Simulation summary

HSE06 gives Eu2MgH6 (P-3m1) a total magnetic moment per atom of 1.56 μ_B/atom.
r²SCAN gives Ti3CSb (Cmcm, #63) a total magnetic moment per atom of 0.00 μ_B/atom.
r2SCAN+rVV10 gives CsNbSBr4 (C2, #5) a total magnetic moment per atom of 0.00 μ_B/atom.
r2SCAN+rVV10 gives ordered Sn0.125Ge0.875Te (Fm-3m, #225) a total magnetic moment per atom of 0.00 μ_B/atom.